Within r2SCAN shifted to the HSE06 gap, SrRu2O6 (space group P-31m, no. 162) is found to have a theoretical offset of the absorption onset above the band gap of 0.13 eV, a direct absorption onset at α = 10 μm⁻¹ of 2.72 eV, an absorption coefficient at 589 nm from direct transitions of 0.00 per μm and an ideal PCE at 0.5 μm absorber thickness (direct transitions only) of 12.1 %.
La2AgAlTe5 (space group Cmc2_1, no. 36) was studied in r2SCAN+rVV10 shifted to the HSE06 gap, where its theoretical offset of the absorption onset above the band gap equals 0.18 eV, its direct absorption onset at α = 10 μm⁻¹ equals 2.28 eV, its absorption coefficient at 589 nm from direct transitions equals 8.5 per μm and its ideal PCE at 0.5 μm absorber thickness (direct transitions only) equals 27.9 %.
Within r2SCAN shifted to the HSE06 gap, TlAg2RhF8 (space group P2/m, no. 10) is found to have a theoretical offset of the absorption onset above the band gap of 0.42 eV, a direct absorption onset at α = 10 μm⁻¹ of 2.76 eV, an absorption coefficient at 589 nm from direct transitions of 0.98 per μm and an ideal PCE at 0.5 μm absorber thickness (direct transitions only) of 17.5 %.
Within r2SCAN+rVV10 shifted to the HSE06 gap, Tl3RuCl7 (space group Cm, no. 8) is found to have a theoretical offset of the absorption onset above the band gap of 0.08 eV, a direct absorption onset at α = 10 μm⁻¹ of 1.58 eV and an ideal PCE at 0.5 μm absorber thickness (direct transitions only) of 26.5 %.
Within r2SCAN+rVV10 shifted to the HSE06 gap, Cs2ReI2Br4 (space group I4/mmm, no. 139) is found to have a theoretical offset of the absorption onset above the band gap of 0.13 eV, a direct absorption onset at α = 10 μm⁻¹ of 2.83 eV, an absorption coefficient at 589 nm from direct transitions of 0.00 per μm and an ideal PCE at 0.5 μm absorber thickness (direct transitions only) of 6.8 %.
Within r2SCAN+U shifted to the HSE06 gap, BaTi6O11 (space group Cmc2_1, no. 36) is found to have a theoretical offset of the absorption onset above the band gap of 0.08 eV, a direct absorption onset at α = 10 μm⁻¹ of 1.69 eV, an absorption coefficient at 589 nm from direct transitions of 35 per μm and an ideal PCE at 0.5 μm absorber thickness (direct transitions only) of 30.8 %.
Within r2SCAN+rVV10 shifted to the HSE06 gap, K2NaAlP2 (space group Ibam) is found to have a theoretical offset of the absorption onset above the band gap of 0.34 eV, a direct absorption onset at α = 10 μm⁻¹ of 3.11 eV, an absorption coefficient at 589 nm from direct transitions of 0.00 per μm and an ideal PCE at 0.5 μm absorber thickness (direct transitions only) of 6.2 %.
Tb3InS6 (space group Pnnm, no. 58) was studied in r2SCAN shifted to the HSE06 gap (remark: 4f levels left out), where its theoretical offset of the absorption onset above the band gap equals 0.62 eV, its direct absorption onset at α = 10 μm⁻¹ equals 3.38 eV, its absorption coefficient at 589 nm from direct transitions equals 0.22 per μm and its ideal PCE at 0.5 μm absorber thickness (direct transitions only) equals 13.2 %.